Computed values

crystal  space group  method  single-crystal elastic constant C44 [GPa]
Ag3Cu3Ga2  P-6m2  MACE-MPA-0 (machine-learned potential)  28.42